Calculated properties

| Crystal | Case | Method | Remark | Result |
|---|---|---|---|---|
| substitutionally Hf-doped MgZnO2 (Pmc21, 12.5% of Zn sites, 2.6×10²¹ cm⁻³) | chemically ordered alloy, periodic neutral impurities, r2SCAN lattice of the undoped host, spin-orbit coupling neglected | HSE06 on r2SCAN geometries | not checked against measurements; the host is distorted throughout the cell | band velocity relative to the undoped band's (corrected for the array's band folding, conduction band, at the level that one electron per dopant would reach) 0.71; spectral weight kept by the unfolded band (conduction band, at the level that one electron per dopant would reach) 62 %; share of the band on Hf (conduction band, at the level that one electron per dopant would reach) 3.6 %; share of the band on the replaced atom before doping (conduction band, at the level that one electron per dopant would reach) 3.9 % |
| cubic SrTiO3 (Pm-3m) with Hf/(Hf+Ti) = 6.25% (1.0×10²¹ cm⁻³) | neutral dopants arranged periodically, fixed undoped r2SCAN cell, without spin-orbit interaction | HSE06 on r2SCAN geometries | not checked against measurements; forms that distort the whole host were lower | band velocity relative to the undoped band's (corrected for the array's band folding, conduction band, at the level that one electron per dopant would reach) 1; spectral weight kept by the unfolded band (conduction band, at the level that one electron per dopant would reach) 82 %; share of the band on Hf (conduction band, at the level that one electron per dopant would reach) 1.3 %; share of the band on the replaced atom before doping (conduction band, at the level that one electron per dopant would reach) 6.1 % |
| BP (F-43m) at a substitutional Si doping level of 6.7×10²⁰ cm⁻³ (B-site dopant fraction x = 1.56%) | neutral dopants arranged periodically, fixed undoped r2SCAN cell, without spin-orbit interaction | TASK on r2SCAN geometries | not checked against measurements | band velocity relative to the undoped band's (corrected for the array's band folding, at the Fermi surface) 0.99; spectral weight kept by the unfolded band (at the Fermi surface) 98 %; share of the band on Si (at the Fermi surface) 2.1 %; share of the band on the replaced atom before doping (at the Fermi surface) 0.6 % |
| 2H-MoTe2 (P63/mmc) with V on 2% of the Mo sites (2.6×10²⁰ cm⁻³) | bulk layered crystal, periodic array of neutral dopants, at the undoped r2SCAN+rVV10 lattice, no spin-orbit coupling | r2SCAN on r2SCAN+rVV10 geometries | not checked against measurements; the mass is rough, as the band is strongly mixed | band velocity relative to the undoped band's (corrected for the array's band folding, at the Fermi surface) 0.89 |